Computed values

Within PBE (216 sites) and PyCCE, NV⁻ in diamond ([¹³C] = 3.55%) is found to have a contact coupling a of ¹³C at C1 of 119 MHz, a nuclear memories per centre of 1.25 and a Ramsey time T2* of 0.432 µs.